Within HSE06 ΔSCF on r²SCAN+rVV10 geometries, a surface Zn atom (bonded to 2 F and O, and to S of the adsorbate; 0.2 Å below the adsorbate-free surface's top heavy atom) beside intact adsorbed EtSH on fluorinated wurtzite ZnO(101̄0) slab, 11.9 F per nm² (surface coverage 0.75 nm⁻²) (remark: its lab check passed, but had no case like this; the surface is metastable, as it has a lower form; its calibration, in a metal, may not carry over; a bond of the surface opens) is found to have a Zn 2p3/2 core ionization energy (relative to the vacuum level of the surface with no adsorbate, calibrated using one experimental peak) of 1028.99 eV.